Computed values

crystal  space group  system  theory  remark  result
Pd2Si  P-62m  isolated [0001] wire in vacuum, 0.96 nm in diameter,, wire stoichiometry Pd12Si6, 18 atoms in the 1D unit cell, temperature 300 K, axial current flow  RPBE on rescaled r²SCAN geometries  not checked against measurements  ballistic conductance 6.51 G₀; specific ballistic conductance Gb/A 0.676 ×10¹⁵ S/m²; conductance per unit cross section relative to bulk in the ballistic limit 1.42; fraction of bulk conductivity at the same constant scattering time 1.09
AlTi  P4/mmm  isolated [100] wire in vacuum, 0.85 nm in diameter,, indices of the four-atom cell, 14 atoms per repeat, as Al7Ti7, 300 K, current along the wire  RPBE on rescaled r²SCAN geometries  not checked against measurements; another spin state competes  ballistic-limit conductance (chemical potential shift Δμ = -0.2 eV) 2.98 G₀; ballistic-limit conductance (chemical potential shift Δμ = -0.1 eV) 2.71 G₀; ballistic-limit conductance (chemical potential shift Δμ = +0.1 eV) 2.66 G₀; ballistic-limit conductance (chemical potential shift Δμ = +0.2 eV) 3.13 G₀
Au  Fm-3m  isolated [111] wire in vacuum, 0.56 nm in diameter,, longitudinal transport at 300 K, 10 atoms per period  r2SCAN  not checked against measurements; partly reconstructed from the ideal cut  ballistic-limit conductance (chemical potential shift Δμ = -0.2 eV) 2.96 G₀; ballistic-limit conductance (chemical potential shift Δμ = -0.1 eV) 3.00 G₀; ballistic-limit conductance (chemical potential shift Δμ = +0.1 eV) 3.00 G₀; ballistic-limit conductance (chemical potential shift Δμ = +0.2 eV) 2.95 G₀
AlRh  Pm-3m  isolated [100] wire in vacuum, 0.95 nm in diameter,, wire stoichiometry Al8Rh8, 16 atoms in the 1D unit cell, temperature 300 K, axial current flow  PBEsol on rescaled r²SCAN geometries  not checked against measurements  ballistic conductance 7.43 G₀; specific ballistic conductance Gb/A 0.814 ×10¹⁵ S/m²; conductance per unit cross section relative to bulk in the ballistic limit 1.69; fraction of bulk conductivity at the same constant scattering time 1.42